DFT results

crystal & space group & method & number of 5p electrons per barium atom in filled states & barycentre of the filled part of the Ba 5p band referenced to the Fermi energy [eV] \\
\hline
ordered Ba0.0625Sr0.875Ca0.0625 & No. 123 & DFT (r2SCAN) & 6.0 & -14.62 \\